Computed values

ZrSiC2 in P3m1, +1.2% uniaxial strain along [11-20] by DFT (r2SCAN) -> a 3.384 Å, lattice parameter c 5.381 Å, ρ 4.429 g cm⁻³, ⟨dNN⟩ 1.951 Å, shortest bond length from Si to its first coordination sphere 1.850 Å, distance from silicon to the furthest atom in its first coordination sphere 2.032 Å